Simulation summary

| Formula | Space group | Method | Result |
|---|---|---|---|
| LaIrGe | I41md | r²SCAN with the coupling to phonons | r2SCAN Sommerfeld coefficient 3.02 mJ/(mol K²) |
| monoclinic VAlNaO₄F | C2/c, No. 15 | r2SCAN meta-GGA | density ρ 3.33 g/cc; energy above the convex hull of competing phases -32 meV atom⁻¹; cohesive energy (E_coh) 5.64 eV atom⁻¹ |
| monoclinic GaRb₃O₃ | C2/m, No. 12 | HSE06 hybrid DFT | ε_inf 2.78; lowest optical phonon frequency at Γ 43 cm⁻¹; max. Gamma-point phonon frequency (incl. LO/TO splitting) 646 cm⁻¹ |
| monoclinic Mn₃As₂ | P2₁/m, No. 11 | r²SCAN+rVV10 | E_f -0.37 eV atom⁻¹ |